[LAK on r²SCAN geometries] In-Ga-Zn oxide (amorphous, 1:3:6 metal atomic ratio), Zn atom (bonded to 4 O; 3.22 Å from the defect) at an O vacancy holding two H (charge +2; as one H on metal and a hydroxyl; the missing O was bonded to 2 Ga and 1 Zn; nearest metals Ga at 1.8 Å, Ga at 1.9 Å, Zn at 2.6 Å, Zn at 3.2 Å and Ga at 3.4 Å) (remark: such values missed their lab check; a learned potential made the glass): ⁶⁷Zn quadrupole coupling constant (C_Q) = -27.5 MHz